bare α-quartz SiO2(0001), closed by siloxane bridges, etch step (*O)3SiF + HF(g) → (*O)2SiF2 + *OH (HF breaking the Si-O back bond; once the site has reacted with 1 HF), 1.44 nm² cell
functional: HSE06-D3(BJ)//r²SCAN+rVV10 with a ωB97M-V cluster correction
remark: r2SCAN+rVV10 missed its lab check on barriers
reaction barrier measured from the adsorbed initial state: 1.24 eV
barrier height relative to the separated reactants: 0.95 eV
backward barrier: 0.74 eV